Computed values

At the HSE06 at r2SCAN's lattice level, Al on Zr's site next to interstitial H in monoclinic ZrO2 (P21/c) (charge -2, C1 symmetry, local vibrational mode: the 3rd highest of 3) shows an ω_harm (72-site cell, 1 k-point) of 1005 cm-1.

At the r2SCAN-D4//ωB97X-D3(BJ) level, the reaction SiFBrI2(g) + e⁻ → SiBrI2⁺(g) + F⁻(g) + e⁻ (remark: not checked against measurements) shows a thermodynamic energy threshold E_thr at 0 K of 10.19 eV.